Simulation summary

Q: What does DFT (r2SCAN) give for NiPu2HfS5 [Cmc2_1]?
A: The sizes of spin moments (with spin-orbit coupling, Ni) is 0.28 μB, the sizes of spin moments (with spin-orbit coupling, Pu) is 4.59 μB and the net spin moment (with spin-orbit coupling) is 9.69 μB per formula unit.

Q: What does DFT (r2SCAN) give for Ta2VW [Fm-3m]?
A: The sizes of spin moments (with spin-orbit coupling, V) is 1.56 μB.

Q: What does r2SCAN+rVV10 give for Rb3YU2S6 [C2/m]?
A: The sizes of spin moments (with spin-orbit coupling, U) is 2.43 μB and the net spin moment (with spin-orbit coupling) is 5.77 μB per formula unit.

Q: What does r2SCAN+U give for Tl3VF6 [R-3m]?
A: The sizes of spin moments (with spin-orbit coupling, V) is 1.54 μB and the net spin moment (with spin-orbit coupling) is 2.00 μB per formula unit.

Task: estimate the r2SCAN+U result for Na2NiIrO4 [P2/m].
Answer: sizes of spin moments (with spin-orbit coupling, Ni) 1.64 μB and sizes of spin moments (with spin-orbit coupling, Ir) 0.35 μB

Q: What does DFT (r2SCAN) give for Sr2BiCmO6 [P21/c]?
A: The sizes of spin moments (with spin-orbit coupling, Cm) is 6.08 μB.

Task: estimate the DFT (r2SCAN) result for HfCrP [Pnma].
Answer: sizes of spin moments (with spin-orbit coupling, Cr) 2.40 μB

Task: estimate the r2SCAN+rVV10 result for Ca6NiSb2 [P-62m].
Answer: sizes of spin moments (with spin-orbit coupling, Ni) 0.32 μB

Task: estimate the DFT (r2SCAN) result for Y4ZnSb [F-43m].
Answer: sizes of spin moments (with spin-orbit coupling, Y) 0.13 μB and net spin moment (with spin-orbit coupling) 1.18 μB per formula unit

Task: estimate the DFT (r2SCAN) result for Sc2CoIr [P4/mmm].
Answer: sizes of spin moments (with spin-orbit coupling, Co) 1.32 μB

Q: What does r2SCAN+U give for CsNaNpF6 [P-31c]?
A: The sizes of spin moments (with spin-orbit coupling, Np) is 2.45 μB and the net spin moment (with spin-orbit coupling) is 2.87 μB per formula unit.

Q: What does DFT (r2SCAN) give for MnIrGe2 [Pmmn]?
A: The sizes of spin moments (with spin-orbit coupling, Mn) is 3.25 μB and the net spin moment (with spin-orbit coupling) is 3.18 μB per formula unit.

Q: What does r2SCAN+rVV10 give for Li2CaNpBr8 [P-1]?
A: The sizes of spin moments (with spin-orbit coupling, Np) is 2.81 μB and the net spin moment (with spin-orbit coupling) is 2.88 μB per formula unit.

Task: estimate the DFT (r2SCAN) result for TiCoRhIr [Pmmm].
Answer: sizes of spin moments (with spin-orbit coupling, Co) 1.66 μB and sizes of spin moments (with spin-orbit coupling, Ir) 0.17 μB

Task: estimate the r2SCAN+rVV10 result for CsRhUS3 [Cmcm].
Answer: sizes of spin moments (with spin-orbit coupling, U) 1.23 μB

Q: What does DFT (r2SCAN) give for Mg3CrHf2N6 [C2/m]?
A: The sizes of spin moments (with spin-orbit coupling, Cr) is 2.06 μB and the net spin moment (with spin-orbit coupling) is 2.00 μB per formula unit.